DFT results

rev-vdW-DF2//r2SCAN+rVV10 predicts that the etch step *CoF + *F → CoF2(g) (the Co is an adatom, and takes F from the terrace) on Co(0001) + 10.7 F nm⁻² (terrace) (0.84 nm² cell) (remark: not checked against measurements; the open-shell product is less sure) has an overall reaction energy to the desorbed products of 1.29 eV, a desorption energy (E<sub>des</sub>) of the gas-phase product of 1.65 eV and an energy cost of releasing the gaseous product from its lowest adsorbed form found of 2.04 eV.

rev-vdW-DF2 gives the decomposition of surface-bound CF<sub>3</sub> to surface-bound CF<sub>2</sub> and fluorine adatom on Rh(100) (remark: not checked against measurements) an energy of reaction with all species adsorbed separately of -0.54 eV.

RPBE//rev-vdW-DF2 gives the reaction Me-amd* → CH3CNCH3* + CH3N* on Al-terminated NiAl(100) (Me-amd: N,N'-dimethylacetamidinate) (remark: not checked against measurements) an energy of reaction with all species adsorbed separately of -0.44 eV.

rev-vdW-DF2 predicts that CH<sub>2</sub>CCHC* → CH<sub>2</sub>C* + CHC* on Ir(111) precovered with 3.9 O atoms/nm² (1.03 nm² cell) (remark: not checked against measurements) has an energy of reaction with all species adsorbed separately of 0.53 eV.

optB88-vdW//rev-vdW-DF2 predicts that the reaction Ta(CH3O)(NH2)* → Ta(CH3O)(NH)* + H* on N-terminated ε-TaN(10-11) (remark: this method puts whole depositions too far uphill) has an energy of reaction with all species adsorbed separately of -1.04 eV.

r2SCAN+rVV10//rev-vdW-DF2 predicts that the reaction CHC* → CH* + C* on Ru/Si-terminated CsCl-type RuSi(110) precovered with 14.4 Si per nm² (0.97 nm² cell) (remark: not checked against measurements; an adsorbed state may be short-lived; the surface itself rearranges) has an energy of reaction with all species adsorbed separately of -0.91 eV.

r2SCAN+rVV10//rev-vdW-DF2 predicts that the reaction Hf(MeCp)(CH3)* → Hf(CH3)* + (MeCp)* on Si-terminated HfSi(210) (axes b < c < a) (remark: this method puts whole depositions too far uphill) has an energy of reaction with all species adsorbed separately of 1.71 eV.

RPBE//rev-vdW-DF2 gives the reaction Hf(N(CH3)2)3(NH3)* → Hf(HN(CH3)2)(N(CH3)2)2(NH2)* on Hf/N-terminated HfN(100) (remark: this method puts whole depositions too far uphill) an energy of reaction with all species adsorbed separately of -0.95 eV.

HSE06-D3(BJ)//r2SCAN+rVV10 with a ωB97M-V cluster correction gives the reaction Cl(g) + H* → HCl(g) (abstraction by a radical) at a surface C atom on H-terminated (110) face of diamond (1.07 nm² cell) (remark: not checked against measurements) an overall reaction energy, from separated reactants to separated products of -0.17 eV.

HSE06-D3(BJ)//r2SCAN+rVV10 predicts that the reaction Si-O-H* + SiH3(NiPr2) → Si-O-SiH3* + HNiPr2 (next cycle's ligand exchange; following O-H* + SiCl4 → O-SiCl3* + HCl and then O-SiCl3* + H2O → O-SiCl2(OH)* + HCl and then O-SiCl2(OH)* + H2O → O-SiCl(OH)2* + HCl and then O-SiCl(OH)2* + H2O → O-Si(OH)3* + HCl; the grafted Si is bonded to one O of the surface) on low-cristobalite SiO<sub>2</sub>(101) carrying 4.9 single (Q³) SiOH groups per 100 Å² (1.63 nm² cell) (remark: not checked against measurements; the by-product is still bonded) has a reaction energy ΔE<sub>r</sub> before product desorption, referenced to the separated reactants of -0.68 eV and a desorption energy E<sub>des</sub> of the gaseous product of 0.05 eV.

RPBE//r2SCAN+rVV10 gives the etch step CF4(g) → CF3 (on 1 Ru) + F (on 1 Ru), where the CF3 is held only through its F, with no bond from its C to the surface (CF4 breaking its C-F bond) on bare RuO<sub>2</sub>(110) surface (1.18 nm² cell) (remark: not checked against measurements; a far lower form of the product probably exists; its electronic state is in doubt; r2SCAN+rVV10's magnetism here may be an artefact) an energy of reaction, separated reactants to product of 1.85 eV.

rev-vdW-DF2 predicts that the reaction NH2* → NH* + H* on Al/Cu-terminated η2-CuAl(001) (axes b < c < a) (remark: not checked against measurements) has an energy of reaction with all species adsorbed separately of 0.72 eV.

r2SCAN on r2SCAN+rVV10 geometries predicts that the reaction Ge-Se + HBr → Ge-Br + H-Se of one molecule with one Ge-Se bond in amorphous GeSe2 (at one 2.5 Å bond picked for a low transition state, with the attacked Ge bonded to 3 Se, and the leaving Se to 2 Ge at an angle of 93° to the bond) (remark: the same calculation in r2SCAN+rVV10 missed its lab check on reaction energies; a learned potential made the glass) has a net reaction energy E<sub>rxn</sub> (reference: molecule in vacuum and empty glass matrix, negative values favorable) of 0.14 eV.

rev-vdW-DF2//r2SCAN+rVV10 gives the etch step *TiBr2 + *Br → TiBr3(g) (the Ti is an adatom, and takes Br from the terrace) on Ti(0001) + 3.4 Br nm⁻² (terrace) (1.19 nm² cell) (remark: not checked against measurements; its electronic state is in doubt; r2SCAN+rVV10's magnetism here may be an artefact) an energy change of the surface reaction up to the adsorbed products, without desorption of 0.07 eV.

r2SCAN+rVV10//rev-vdW-DF2 predicts that the dissociation of adsorbed H<sub>2</sub> into 2 adsorbed H on Si-terminated NiSi<sub>2</sub>(111) precovered with Cl at 7.8 atoms/nm² (1.15 nm² cell) (remark: not checked against measurements) has an energy of reaction with all species adsorbed separately of 0.22 eV.

RPBE//rev-vdW-DF2 predicts that iodine transfer from cyclo[C(CH<sub>3</sub>)CH(SiI<sub>2</sub>)CHCHCH]* to the Sc/Si-terminated ScSi(010) surface (forming cyclo[C(CH<sub>3</sub>)CH(SiI)CHCHCH]* + I*, axes c < a < b) (remark: not checked against measurements; an adsorbate has partly split) has an energy of reaction with all species adsorbed separately of -0.38 eV.